Computed values

BaV₃O₈(010) slab in P2₁/m / r²SCAN / surface energy γ: 0.64 J/m²